DFT results

compound & symmetry & system & functional & remark & result \\
\hline
C & Fd-3m & W on C's site, charge 0, spin 1, about Td symmetry, nucleus: W with 12 C at 1.86 to 2.59 Å, part of the defect and with the most spin & HSE & transition-metal guests' couplings missed their lab check; much of the isotropic part may be the PAW potential's error; the PAW potential made test molecules' isotropic parts too large; the orbital term is left out, and may be large; the isotropic part lacks core polarization; in a test radical the isotropic part was over 25% off the all-electron value & principal ¹⁸³W hyperfine coupling constant (smallest in magnitude) -80.5 MHz; principal ¹⁸³W hyperfine coupling constant (second largest in magnitude) -80.5 MHz; ¹⁸³W principal hyperfine coupling constant of largest magnitude -80.5 MHz \\
Sb_Si at the coincidence interface of tetragonal MoSi$_{2}$(110) with α-quartz SiO$_{2}$(0001) terminated by O & - & 1.59 nm² of interface per solute atom, surface cell ratio 9:7, relative rotation 19°, residual SiO$_{2}$ strain 4.4% / 4% & r²SCAN & this method missed its lab check; an idealized interface, with no sites tried inside the SiO2; the partner has distorted; the conductor would break within itself first; the fracture surfaces are metastable; the bare oxygen-rich face may have a lower form & Δ(2γ_int) per solute atom in the Rice-Wang model, solute on the MoSi$_{2}$ fracture surface (negative = embrittling) -1.74 eV; W$_{sep}$(segregated) − W$_{sep}$(clean) per unit area, solute on the MoSi$_{2}$ fracture surface -0.17 J/m2 \\